Simulation summary

At the GGA-PBEsol level, Pb1 S4 Si1 [#82] shows a K<sub>0</sub> of 16 GPa.

According to LDA, S2 Se1 Te1 Zn4 [#8] has a K<sub>0</sub> of 72 GPa.

At the rVV10 level, As1 Hf4 P1 Te4 [#12] shows a K<sub>0</sub> of 44 GPa.

According to GGA-PBEsol, half-Heusler HfPtPb has a K<sub>0</sub> of 141 GPa.

At the r²SCAN level, the Mg-Sc-Pt-Ag compound MgScPtAg [#216] shows a K<sub>0</sub> of 111 GPa.

At the LDA level, Pb5 S4 Se1 [#12] shows a K<sub>0</sub> of 64 GPa.

According to SevenNet-l3i5 (machine-learned potential), IrPt4 [I4/m] has a K<sub>0</sub> of 272 GPa.

At the MACE-MPA-0 (machine-learned potential) level, the tantalum niobium telluride TaNbTe<sub>2</sub> [#189] (remark: doubtful: it relaxed to a cell whose proportions differ from the given one's by over 8%) shows a K<sub>0</sub> of 150 GPa.

At the GGA-PBEsol level, Ga1 Mn1 O8 P2 [#5] shows a K<sub>0</sub> of 24 GPa.

At the PET-OMAD-S (machine-learned potential) level, Pd3Si2 [P-3m1] shows a K<sub>0</sub> of 156 GPa.

At the SevenNet-0 (machine-learned potential) level, AuInGe2O6 [R3] shows a K<sub>0</sub> of 108 GPa.

According to HSE06+D3(BJ), Ga1 In1 S1 Te2 [#8] has a K<sub>0</sub> of 37 GPa.